Computed values

Formula  Functional  Remark  Zone-center TO phonon frequency [cm⁻¹]
chalcopyrite-type ZnSnP2  revPBE  the highest polar mode's  331